crystal, symmetry, case, functional, lowest zone-center optical phonon frequency (negative if imaginary) [cm^-1]
RuAl2, I4/mmm, P = 5 GPa, GGA-PBEsol, 267.9